Calculated properties

At the PBE level, SnO2 (P6_222) shows a ΔE relative to Fd-3m of -49.39 meV/atom. According to PBEsol, beta-Si3N4 has a ΔE relative to Fd-3m of -77.69 meV/atom. According to EAM (force field), MgAg2 (Cmcm) has a ΔE relative to Fd-3m of -31.79 meV/atom. According to LDA, Cr2CuS4 (P2/m) (remark: doubtful: it includes the strain energy of another functional's geometry) has a ΔE relative to Fd-3m of 108.1 meV/atom. At the rSCAN level, LiIn (Pm-3m) (remark: doubtful: it includes the strain energy of another functional's geometry) shows a ΔE relative to Fd-3m of 20.71 meV/atom.